DFT results

| Formula | Space group | Case | Functional | Remark | S (600 K, doping 1e+18 cm⁻³) [μV K⁻¹] | S (600 K, doping 1e+19 cm⁻³) [μV K⁻¹] | S (600 K, doping 1e+20 cm⁻³) [μV K⁻¹] | S (600 K, doping 1e+21 cm⁻³) [μV K⁻¹] |
|---|---|---|---|---|---|---|---|---|
| SnTe$_{2}$S$_{6}$ | No. 12 | holes | r2SCAN with spin–orbit coupling | The undoped crystal's own electrons and holes change the coefficient by 10 μV/K or more up to 10¹⁸ per cm³ at 600 K and up to 10¹⁹ at 900 K, and the second set's often at heavier doping and lower temperature too. Those values hang on the gap, and on giving electrons and holes the same relaxation time. r2SCAN usually makes a gap too narrow. HSE06 gives these bands a gap of 1.13 eV | 726 | 537 | 339 | 144 |